## TaNi2Pt (space group Pmn21), (012) surface plane, no spin
DFT-r2SCAN results
γ_surf: 2.5 J/m²

## Cu2Ti5O12 (space group P21/c), (210) surface
r2SCAN+U+rVV10 results
remark: perhaps lowered by a distortion
γ_surf: 1.4 J/m²